Formula & Symmetry & System & Theory & Remark & Result \\
\hline
a free-standing (110) film of 2 cation layers cut from tetragonal (P42/nmc) Hf0.5Zr0.5O2 & - & indexed on a 3.6 × 3.6 × 5.2 Å cell, Hf and Zr in alternate planes, bare, held to its symmetry & PBEsol on r2SCAN+rVV10 geometries & not checked against measurements; keeps its phase only while its symmetry is held & γ_surf (mean of both faces) 2.89 J m-2; E − E(bulk monoclinic P21/c) 2475.1 meV per cation; magnitude of the vacuum-level offset between the two faces 0.00 eV \\
isolated slab of 6 cation layers cleaved from bulk α-Ga2O3 (corundum, R-3c) along the (11-20) plane & - & 5.0 x 5.0 x 13.4 Å reference cell for hkl, uncovered surfaces & PBEsol on r2SCAN+rVV10 geometries & not checked against measurements & γ_surf (mean of both faces) 1.46 J m-2; energy relative to the bulk β (C2/m) phase 318.1 meV per cation; energy of the crystal that it was cut from relative to the bulk β (C2/m) phase 24.7 meV per cation; magnitude of the vacuum-level offset between the two faces 0.00 eV \\
a free-standing (111) film of 2 cation layers cut from monoclinic (P21/c) HfO2 & - & with 4 H2O taken up on each face per 49 Å² cell & r2SCAN+rVV10 & this method missed its lab check & γ_surf (mean of both faces, relative to the crystal and free H2O at 0 K) -0.17 J m-2; adsorption energy per H2O relative to the bare film (negative if favorable) -1.401 eV \\
T-phase (P42/nmc) ZrO2 (001) film with 6 layers of metal ions and vacuum on both sides & - & indices w.r.t. 3.6×3.6×5.2 Å cell, O swapped for 2 F on both sides, 2× per side per 26 Å² & r2SCAN+rVV10 & not checked against measurements; it may have no barrier to the lower form; only metastable & γ_surf (mean of both faces, relative to the crystal and free HF and H2O at 0 K) -0.88 J m-2; E − E_ref (ref.: bulk monoclinic P21/c with isolated HF and H2O at 0 K) -174.6 meV per cation; substitution energy per O replaced with 2 F, relative to the clean slab, with HF as reactant and H2O as by-product (negative if exothermic) -2.036 eV; excess energy over the most stable geometry identified for the same slab 107 meV per cation; magnitude of the vacuum-level offset between the two faces 0.03 eV; ionisation energy change ΔIE from the bare film (bulk band-edge reference, two-face average) 0.59 eV \\
Ni2Si & Pnma & (100) surface, outer planes as cut: Si/Ni/Ni/Ni at depths of 0.0/0.2/0.9/1.3 Å, axes: 5.0 × 3.7 × 7.0 Å & rev-vdW-DF2 & not checked against measurements & γ_surf 2.54 J m-2 \\
substrate-free GeO2 film (tetragonal rutile, P42/mnm) with (001) orientation and 16 layers of cations & - & no adsorbates & PBEsol on r2SCAN+rVV10 geometries & not checked against measurements & γ_surf (mean of both faces) 2.16 J m-2; energy difference ΔE relative to the bulk tetragonal rutile (P42/mnm) phase 326.8 meV per cation; magnitude of the vacuum-level offset between the two faces 0.00 eV \\
suspended 4-cation-layer-thick TiO2 membrane cut parallel to the (101) plane of anatase (I41/amd) & - & 2×1 slab, coverage of 1 NH3 per 39 Å² on each face & r2SCAN on r2SCAN+rVV10 geometries & not checked against measurements & γ_surf (mean of both faces, relative to the crystal and free NH3 at 0 K) 0.23 J m-2; adsorption energy per NH3 relative to the bare film (negative if favorable) -1.053 eV \\
(101) tetragonal Al3Ta surface & I4/mmm, tetragonal & outer planes as cut: Ta/Al/Al/Al at depths of 0.0/0.9/1.8/2.6 Å, axes: 3.8 × 3.8 × 8.6 Å & optB88-vdW//rev-vdW-DF2 & not checked against measurements & γ_surf (at mid-range chemical potentials) 3.43 J m-2 \\
isolated slab of 12 cation layers cleaved from bulk α-Al2O3 (corundum, R-3c) along the (10-10) plane & - & indexed in a 4.8 × 4.8 × 13.0 Å basis, double-sided HF adsorption, 6 per side per 62 Å² cell & LDA on r2SCAN+rVV10 geometries & not checked against measurements & γ_surf (mean of both faces, relative to the crystal and free HF at 0 K) -1.37 J m-2; energy above the bulk α polymorph (corundum, R-3c) plus free HF at 0 K -219.2 meV per cation; adsorption energy per HF relative to the bare film (negative if favorable) -2.540 eV \\
(101) tetragonal VAl3 surface & I4/mmm, tetragonal & outer planes as cut: Al/Al/V/Al at depths of 0.0/0.9/1.7/2.6 Å, axes: 3.8 × 3.8 × 8.3 Å & rev-vdW-DF2 & not checked against measurements & γ_surf (at mid-range chemical potentials) 1.91 J m-2; γ_surf (Al-poor limit) 1.99 J m-2; γ_surf (Al-rich limit) 1.83 J m-2 \\
WSi2 & - & (3 3 -2) surface, C11b structure, unreconstructed, vicinal to (110), second lowest-energy edge termination in PBEsol at midway chemical potentials, whose least coordinated atom is Si with 5 neighbours, stoichiometric & LDA on rescaled PBEsol geometries & not checked against measurements & γ_surf 2.75 J m-2 \\
(20-21) hexagonal Ru surface & P63/mmc, hexagonal & non-reconstructed, misoriented from (10-11), terraces capped by a narrowly spaced plane pair, second most energetically favorable edge termination at the PBEsol level, its lowest-coordination site being Ru with 6 nearest neighbors & LDA on rescaled PBEsol geometries & not checked against measurements & γ_surf 4.02 J m-2 \\
PtAl2 & Fm-3m & (110) surface & rev-vdW-DF2 & not checked against measurements & γ_surf 1.49 J m-2 \\
substrate-free SnO2 film (tetragonal rutile, P42/mnm) with (101) orientation and 6 layers of cations & - & HF coverage of 3 per 27 Å² on each side & PBEsol on r2SCAN+rVV10 geometries & not checked against measurements & γ_surf (mean of both faces, relative to the crystal and free HF at 0 K) -0.98 J m-2; 0 K formation energy E_f relative to bulk rutile (P42/mnm) and HF(g) -278.4 meV per cation; adsorption energy per HF relative to the bare film (negative if favorable) -1.437 eV \\
free-standing (10-10) film of 2 cation layers cut from hexagonal (P-3m1) La2O3 & - & 3.9 x 3.9 x 6.1 Å reference cell for hkl, uncovered surfaces & LDA on r2SCAN+rVV10 geometries & not checked against measurements; it may have no barrier to the lower form; only metastable & γ_surf (mean of both faces) 1.53 J m-2; energy relative to the bulk hexagonal (P-3m1) phase 1136.9 meV per cation; magnitude of the vacuum-level offset between the two faces 0.00 eV \\
MoSi2 & - & (3 2 -1) surface plane, C11b structure, unreconstructed, vicinal to (110), lowest-energy edge termination in PBEsol at midway chemical potentials, whose least coordinated atom is Si with 5 neighbours, stoichiometric & PBEsol & not checked against measurements & γ_surf 2.58 J m-2 \\